Simulation summary

Within scalar-relativistic CCSD(T), an isolated pair of neutral Ag and Ta atoms (lowest electronic state found, relative to the separate atoms) (remark: not checked against measurements) is found to have a pair interaction energy at an interatomic distance of 0.9 Å of 397.6 eV and a pair interaction energy at an interatomic distance of 1 Å of 242.5 eV.
Within r2SCAN with spin–orbit coupling + Boltzmann transport with a constant mean free path, CsCl-type YAl (r²SCAN geometry) (remark: the same calculation in r2SCAN missed its lab check) is found to have an ordinary low-field Hall coefficient R_H at 295 K (negative for electrons) of -4.34 ×10⁻¹⁰ m³/C.
Within ωB97M(2)//PBE0-D3(BJ), the gas-phase reaction SnI4 + NH3 → SnI3(NH2) + HI (remark: not checked against measurements) is found to have an enthalpy of reaction at 298 K of 101.6 kJ/mol.
the gas-phase dissociative electron attachment e⁻ + SbOF2 → SbOF + F⁻ was studied in B2GP-PLYP-D3(BJ)//ωB97X-D3(BJ) (remark: not checked against measurements), where its 0 K thermochemical limit for the reaction equals -0.55 eV.
Within hybrid DFT (HSE06), a molybdenum dopant on an aluminum site in alpha-aluminum oxide (charge-state-specific ground-state geometry) (remark: not checked against measurements) is found to have a relaxation volume ΔV_rel of the +1 charge state, Fermi energy at the valence band edge of 8.0 Å^3 and a ΔV_rel (q = +1, E_F = E_C) of 16.2 Å^3.
antipolar o-Hf0.5Zr0.5O2 (Pbca) with 3.12% Zn cation substitution compensated by 1.56% vacancies on the O sublattice (zero stress, one Zr16Hf15ZnO63 special quasirandom structure (SQS)) was studied in DFT (r2SCAN) (remark: not checked against measurements), where its calculated band-gap energy (counting any defect levels) equals 4.20 eV.
Within harmonic transition-state theory on RPBE//rev-vdW-DF2, MoO(NH)* dissociation to MoON* and H* on the Mo/N termination of β-Mo2N(001) is found to have a base-10 logarithm of the forward reaction rate constant in s⁻¹ at 200 °C of -2.7, a base-10 logarithm of the forward reaction rate constant in s⁻¹ at 300 °C of 0.1, a base-10 logarithm of the forward reaction rate constant in s⁻¹ at 400 °C of 2.0 and a common logarithm of the rate constant of the back reaction in s⁻¹ per site, at 300 °C and unit coverages of 5.3.
Within DFT (r2SCAN), SrTiO3 [Pm-3m] (cubic perovskite structure, in shear on (110) along [1-10], other stresses relaxed) (remark: in r2SCAN the structure is unstable, or nearly so, even before it's strained) is found to have a shortest interatomic distance d(Ti–O) at the highest stress for pairs that were neighbours before straining of 1.8 Å, a d_max(Ti–O) at peak stress over pairs that are neighbors at zero strain of 2.39 Å, a shortest interatomic distance d(Sr–O) at the highest stress for pairs that were neighbours before straining of 2.63 Å and a d_max(Sr–O) at peak stress over pairs that are neighbors at zero strain of 3.13 Å.